compound  space group  theory  remark  ω$_{max}$(Γ) [1/cm]
AlV$_2$C MAX phase  P6$_3$/mmc  r²SCAN+D3  without LO-TO splitting  711